Computed values

DFT-PBEsol predicts that La2PdNi3As4 in P-4m2 has a calculated band gap E_g of 0.00 eV.
DFT-r2SCAN gives Hf6Nb12Al11Hg in Amm2 a DOS near E_F (about ±0.4 eV) of 0.666 states/eV per atom.
DFT (LDA) gives ordered Cd0.5Zn0.5S(110) in Pmc2_1 (slab thickness = 6.8 Å) (remark: doubtful: it includes the strain energy of another functional's geometry) a surface energy of 0.54 J m-2.
DFT-PBEsol gives CsRb3OBr2 in Immm (remark: doubtful: the gap is so narrow that the bands may be inverted) a direction-averaged hole mass m_h (harmonic mean) of 0.805 mₑ.
optB86b-vdW predicts that Hf substituting for Fe in FeAl in Pm-3m (1 in 16) (remark: doubtful) has a total spin moment m_s of the cell of 7.245 μB.
DFT-PBEsol gives Ti-site Sc (ScTi) in TiRhCu4 in F-43m (1 out of 4) a DOS near E_F (about ±0.4 eV) of 0.646 states/eV per atom.
DFT-HSE06 predicts that Pd2P(111) in Fm-3m (slab thickness = 13.0 Å) has a calculated band gap E_g of 0.00 eV.
MS-B86bl gives a neutral Ge-on-Ir antisite (6-fold site) in Ti4Ir7Ge6 in Im-3m (34-atom cell, from the pure elements) (remark: doubtful: it includes the strain energy of another functional's geometry) a ΔE_f of 4.68 eV.
DFT-PBEsol predicts that YMnVSi2 in I-4m2 (remark: doubtful; without LO-TO splitting) has a maximum zone-center phonon frequency (no LO-TO splitting) of 418 1/cm.
SOGGA11 predicts that neutral Sn on the Ti site (SnTi) in Ti2CuSn in P4/mmm (32-atom simulation cell) has a DOS near E_F (about ±0.4 eV) of 0.923 states/eV per atom.
vdW-DF3-opt2 predicts that Pb substituting for Mo (site 2 of 3) in Ti2Mo5 in R-3m (1 in 20) has a DOS near E_F (about ±0.4 eV) of 0.823 states/eV per atom.
DFT-HSE06 gives Pb3CdS2Se2 in R-3m a calculated maximum bandgap in the neighbourhood of the Fermi energy of 0.974 eV and a calculated E_LUMO − E_HOMO of 0.974 eV.